Simulation summary

Crystal; Symmetry; Case; Functional; Remark; IP [eV]
BaSr3Co4O12; P1; (011) surface, ending in 2 Sr over 2 O, from the bulk band edges; r2SCAN+U; -; 4.83
monoclinic BiScSe3(10-2); P2_1/m, No. 11; top layer Se, then BiSe, Sc and Se, from the bulk band edges; HSE06; -; 5.85
monoclinic CuNb2O6(011); P2_1/c, No. 14; top layer O, then O, Nb, O, NbO, 2 O, O and Nb, from the bulk band edges; HSE06; -; 9.60
monoclinic PdGeSeS2(20-1); C2/m, No. 12; top layer Se, then Pd, from the bulk band edges; HSE06; -; 6.29
BaSeF6; R-3m; (11-20) surface, ending in 2 F over BaSeF2, from the bulk band edges; r2SCAN; -; 6.86
K3GaTe3; P21/c; (010) surface, ending in KTe over KTe and K, from the bulk band edges; r2SCAN+rVV10; -; 4.56
tetragonal La2MgTe4(101); I-42d, No. 122; top layer a half layer of La, then Te, from the bulk band edges; HSE06; -; 4.59
C6H18N2O6S2Zn; C2/c; (110) surface, ending in H over C, O (out of HO), H (out of HO), Zn and S, from the bulk band edges; r2SCAN+rVV10; -; 6.36
orthorhombic LiTbO2(100); Pnma, No. 62; top layer O, then Li, from the bulk band edges; HSE06; 4f levels left out; 7.02
Sr2PtSbO6; C2/m; (100) surface, ending in Sr over O, from the bulk band edges; r2SCAN; The ionisation energy lies outside the usual range, so it may be wrong; 1.50
CuAlTeSe; Cc; (110) surface, ending in Te over Al, from the bulk band edges; HSE06; -; 5.74
rhombohedral Sc2(SO4)3(01-12); R-3c, No. 167; top layer O, then SO2, from the bulk band edges; r2SCAN; -; 8.69